Simulation summary

Crystal & System & Method & Remark & Hf Bader charge [e] & Summed ligand Bader charge [e] & Outward movement of the Hf atom [Å] & Shortest surface bond of the Hf atom [Å] & Residual coordination number of the Hf atom to the surface \\
\hline
F-terminated m-HfO2(-111) (18.3 F nm⁻²) & top Hf atom (originally bonded to 6 F; already out on the surface, 6.3 Å from its lattice site) carrying 2 NH3, rebuilt surface geometry, in-plane cell area 1.31 nm² & r2SCAN+rVV10 & the surface has many rebuilt forms, and lower ones may exist; the surface is metastable, as it has a lower form & 2.81 & 0.27 & -0.29 & 2.15 & 3 \\